Computed values

Compound; Space group; System; Method; Remark; ΔE_sub [eV]
monoclinic PtS7SeSn3; Cm; In_Sn defect (next to 6 S), 1 in every 6 substituted; HSE; doubtful: it includes the strain energy of another functional's geometry; 0.95
tetragonal AuBi3Ca4; P4/mmm; Hg_Au defect, 1 in every 4 substituted; HSE; -; 0.31
post-titanite CaGe2O5; -; Au_Ge defect (6-fold site), 1 in every 8 substituted; r²SCAN; -; 6.52
monoclinic Co2Mn3Ni5Pt2; Pm; Au_Pt defect (next to 4 Co, 4 Mn, 2 Ni and 2 Pt), 1 in every 4 substituted; r²SCAN; doubtful: the cell isn't fully relaxed; 0.83
monoclinic PdPtSe2Te2; Pc; Br_Te defect (next to 1 Pd, 2 Pt and 1 Se), 1 in every 8 substituted; SCAN+rVV10; doubtful: it includes the strain energy of another functional's geometry; 0.36
hexagonal Al3Ga2PtSc3; P-62m; Zr_Sc defect, 1 in every 9 substituted; r2SCAN+rVV10; -; 0.22
monoclinic HfPd4Pt3; C2/m; Ta_Hf defect, 1 in every 4 substituted; r2SCAN+rVV10; doubtful: it includes the strain energy of another functional's geometry; 1.22
MgNi4Zn; F-43m; Ga substituting for Zn, 1 in 4; LDA; doubtful: it includes the strain energy of another functional's geometry; -0.25
monoclinic NbO8V2W; Cm; N_O defect (site 4 of 8), 1 in every 24 substituted; r²SCAN; -; 2.85
tetragonal At2Cl2Cs2Sn; I4/mmm; Bi_Sn defect, 1 in every 5 substituted; PET-MAD-S 1.6 (machine-learned potential); -; 0.75
triclinic AlAs4In5Sb2; P1; Sn_Sb defect (next to 1 Al and 3 In), 1 in every 4 substituted; r²SCAN; -; 0.99
Ti2WAl; Fm-3m; Hf substituting for Ti, 1 in 16; TM; doubtful: it includes the strain energy of another functional's geometry; 0.36
rhombohedral Sb4Te3; R-3m; P_Sb defect (site 2 of 4), 1 in every 32 substituted; TM; doubtful: it includes the strain energy of another functional's geometry; 0.82
trigonal Bi3S2Te; P-3m1; Se_S defect (6-fold site), 1 in every 12 substituted; SCAN+rVV10; -; 0.12
tetragonal InBi (indium bismuthide); P4/nmm; P_In defect, 1 in every 16 substituted; HSE; -; 0.96
hexagonal W2N (ditungsten nitride); P6_3/mmc; O_N defect, 1 in every 8 substituted; GGA-PBEsol; -; -0.43